DFT results

HSE06 on r2SCAN geometries run on amorphous In-Zn mixed oxide with a molar In-to-Zn ratio of 1:3, O atom (bonded to 2 In and 2 Zn; 2.78 Å from the defect) at an O vacancy (charge 0; the missing O was bonded to 2 In and 2 Zn; nearest metals In at 1.7 Å, Zn at 2.3 Å, In at 2.5 Å, Zn at 2.6 Å and Zn at 3.1 Å) (remark: such values missed their lab check; a learned potential made the glass; it may ionize in a larger cell; includes a lasting rearrangement of the glass; the sign means little, as η is near 1) finished: quadrupole coupling C_Q of ¹⁷O = -3.79 MHz
r2SCAN + Landauer transport run on Σ21 (4-21)[11-2] symmetric tilt grain boundary in CsCl-type RhAl (remark: this method missed its lab check on pure metals' clean boundaries; may not be converged) finished: specific resistance = 3.91 fΩ m², mean electron reflection probability = 62.9 %, Landauer conductance per area = 0.1609 ×10¹⁵ S/m²
harmonic transition-state theory on optB88-vdW//rev-vdW-DF2 run on the reaction WOI* → WI* + O* on W(110) (remark: the same calculation in rev-vdW-DF2 missed its lab check on barriers; a pose with a barely broken bond is lower; a lower minimum than the products' lies just after the saddle) finished: log10 of the backward rate constant in s⁻¹ (300 °C, per site at unit coverages) = 6.9
ωB97X-D3(BJ) run on the reactant complex of the gas-phase reaction HfCpCl3 + B(OH)(OSiH3)2 → Hf(OB(OSiH3)2)Cl3 + CpH, singlet; second reactant: a molecular model of boron's hydroxyl; surface modeled: silica finished: entropy at 298 K and 1 bar relative to the separated reactants = -199.7 J/(mol K), total Hirshfeld charge on the first reactant's atoms = -0.07 e
spin-polarized r2SCAN+rVV10 on geometries relaxed without spin run on wurtzite Al0.67Sc0.33N(0001) film sandwiched between Al-terminated IrAl(001) electrodes under short-circuit conditions, 8-cation-plane alloy film, zigzag-chain minority-cation order, CsCl-type IrAl strained to match, abrupt contacts, single-domain state (remark: the same calculation in r2SCAN+rVV10 missed its lab check; the electrode is strained by up to 5.7%; includes any change in the interface's bonding) finished: change in the electron barrier on polarization switching (pointing away from the electrode minus toward it) = -1.28 eV
r2SCAN+rVV10 run on Br-substituted a-HfO2, 0.8 of the initial 6.7 OH per nm² exchanged for Br, in-plane supercell area: 1.20 nm2 (remark: one patch of a glass that a learned potential made) finished: mean Bader charge (added Br bonded to 1 Hf) = -0.71 e, mean Br-Hf bond length (added Br bonded to 1 Hf) = 2.687 Å
ωB97M-V//PBE0-D3(BJ) run on gas-phase reaction TiI4 + NH3 → TiI3(NH2) + HI (remark: not checked against measurements; the barrier from the reactants' complex may be much higher) finished: activation enthalpy at 298 K (one step, from separated reactants) = 65.1 kJ/mol, Gibbs energy of activation at 298 K and 1 bar (one step, from separated reactants) = 102 kJ/mol, Gibbs energy of activation at 500 K and 1 bar (one step, from separated reactants) = 128 kJ/mol, Gibbs energy of activation at 700 K and 1 bar (one step, from separated reactants) = 153 kJ/mol
PBEsol run on In2Se3 monolayer (α-In2Se3 type), +4% equibiaxial strain, uniform 180° polarization switching, no cell relaxation (remark: not checked against measurements) finished: switching barrier = 98.64 meV per 5-atom cell
LAK with a full core hole on r2SCAN geometries run on amorphous In-Ga-Zn oxide (In:Ga:Zn = 2:1:2), O atom (neighbours Zn at 1.90 Å (which has 4 O), Zn at 2.05 Å (4 O), In at 2.14 Å (6 O); 2.98 Å from the defect) at an O vacancy (charge +2; the missing O was bonded to 1 In, 1 Ga and 1 Zn; nearest metals Zn at 2.3 Å, Ga at 2.7 Å, In at 3.0 Å, In at 3.1 Å and Ga at 3.4 Å) (remark: such values missed their lab check; a learned potential made the glass) finished: shift of the onset of the O K-edge absorption (relative to the same atom without the defect) = -0.04 eV, shift of the centroid of the O K-edge absorption (relative to the same atom without the defect) = 0.04 eV
transition-state theory on optB88-vdW//r2SCAN+rVV10 run on Ru (0001), bare, reaction Ru(dmbd)(CO)3 → Ru(dmbd)(CO)3* (between the inhibitors; Ru(dmbd)(CO)3 = tricarbonyl(2,3-dimethylbutadiene)ruthenium) at a full inhibitor layer of ethanol (bound by EtOH → C2H5O* + ½ H2; 5.7 per nm²), less one molecule per cell,, surface cell area 1.57 nm², p = 10 Pa (remark: not checked against measurements; from a constrained structure, not a true saddle; the inhibitors move aside, over an unknown barrier; the top may be a constrained point on the way into the layer; with estimated vibrations) finished: log10 of the rate constant of the reaction from the adsorbed state in s⁻¹ (250 °C) = -4.7
PBEsol run on Ag, substitutional Pt dopant (Pt_{Ag}) (remark: this method missed its lab check) finished: change in formation energy at a hydrostatic volume change of -1.5% = -28 meV, change in formation energy at a hydrostatic volume change of +1.5% = 28 meV, change in formation energy at -2% biaxial strain in the (111) plane = -14 meV, change in formation energy at +2% biaxial strain in the (111) plane = 67 meV, change in formation energy at -1% strain under uniaxial stress along [100] = -1 meV, change in formation energy at +1% strain under uniaxial stress along [100] = 5 meV
rev-vdW-DF2 run on the reaction CH3N* → CH2N* + H* on Si-terminated Mo5Si3(110) finished: C-H distance in the transition state (breaking bond) = 1.73 Å, magnitude of the transition state's imaginary frequency (rigid slab) = 763 cm-1, net Bader charge on the adsorbate in the transition state = -1.26 e, zero-point correction to the forward barrier = -0.14 eV
RPBE + transition-state theory with r2SCAN vibrations run on the Ni adatom on Ni/Si-terminated MnP-type NiSi(010), ideal cut (remark: the same calculation in r2SCAN missed its lab check on pure metals' adatoms; its lowest form is Si vacancy plus Si on Ni's site plus 2 × Ni adatom; this ideal face wouldn't be stable in equilibrium) finished: log10 of the defect's own diffusion coefficient in cm²/s at 300 °C (along [100]) = -9.4
ωB97M-V//ωB97X-D3(BJ) run on gaseous MoOCl(OiPr), name: chloro(isopropoxo)oxomolybdenum finished: Mo 4d share of the extra electron's orbital in the relaxed anion = 70 %, Mo 5s share of the extra electron's orbital in the relaxed anion = 24 %, root-mean-square radius of the extra electron's orbital in the relaxed anion = 1.6 Å
PBE0-D3(BJ) run on gas-phase reaction WCl3(NH2)3 → WCl3(NH2)2 + NH2 finished: W-N distance to the leaving ligand in the reactant = 1.935 Å, total Wiberg-Mayer bond order to the leaving ligand = 1.14, relaxed force constant of the bond that breaks = 400 N/m, Bader charge on the leaving ligand in the reactant = -0.34 e, electronic dissociation energy to unrelaxed fragments = 364 kJ/mol
PBEsol + Landauer transport run on W-terminated WC-type WC(0001) / fcc Cu(111) junction, bottom-to-top order, 3:4 surface-cell match, maximum strain 0.1%, 30° twist between close-packed rows of successive crystals (remark: the same calculation in r2SCAN missed its lab check on sharp joins of pure metals; an idealized interface) finished: specific resistance = 12.8 fΩ m², mean electron reflection probability (incident from the lower WC) = 73.0 %, mean electron reflection probability (incident from the upper Cu) = 94.1 %, Landauer conductance per area = 0.06540 ×10¹⁵ S/m²